Computed values

Calculations on gaseous RuMeF (name: fluoro(methyl)ruthenium) with B2GP-PLYP-D3(BJ)//ωB97X-D3(BJ) (remark: not checked against measurements; a structure keeps a stray imaginary mode) yield an adiabatic EA of 1.84 eV and a vertical detachment energy (VDE) of the anion of 1.88 eV.
Calculations on the dissociative attachment of a free electron to RuCl₂(CO)₄ (gas phase, products RuCl(CO)₄⁻ and Cl) with PBE0-D3(BJ)//ωB97X-D3(BJ) (remark: not checked against measurements) yield a thermochemical threshold at 0 K of 0.27 eV.
With transition-state theory with Eckart tunneling on PBE0-D3(BJ)//ωB97X-D3(BJ), we obtain for the Al(CH₂)(CH₃)Cl + HCl abstraction channel of the gas-phase Cl + Al(CH₃)₂Cl reaction (remark: in ωB97M-V at 300 °C it's limited by collisions, so only an upper bound; overstated, as the saddle lies below the reactants; the pair may be trapped as a complex) a log10 k at 100 °C (high-pressure limit, k in cm³ molecule⁻¹ s⁻¹) of -9.4, a log10 k at 200 °C (high-pressure limit, k in cm³ molecule⁻¹ s⁻¹) of -9.3, a log10 k at 300 °C (high-pressure limit, k in cm³ molecule⁻¹ s⁻¹) of -9.3 and a log10 k at 400 °C (high-pressure limit, k in cm³ molecule⁻¹ s⁻¹) of -9.3.
Calculations on the reaction Mo(C6H6)2 → Mo(C6H6)* + C6H6 at a full inhibitor layer of acetic acid (bound by AcOH + OH* → C2H3O2* + H2O; 5.4 per nm²), less one molecule per cell, on a-Al₂O₃ (7.2 OH/nm²) (surface cell area 1.11 nm², p = 10 Pa) with transition-state theory on optB88-vdW//r2SCAN+rVV10 (remark: not checked against measurements; a lower path may exist; a structure isn't fully relaxed; an unconfirmed saddle; one patch of a glass that a learned potential made; the reference layer relaxed to a lower form; the separated products may be too high; the slab has a lower form; with estimated vibrations) yield a common logarithm of the net per-site reaction rate in s⁻¹ at 150 °C, competition from other reactions ignored of -19.4, a common logarithm of the net per-site reaction rate in s⁻¹ at 250 °C, competition from other reactions ignored of -15.0 and a common logarithm of the net per-site reaction rate in s⁻¹ at 350 °C, competition from other reactions ignored of -12.1.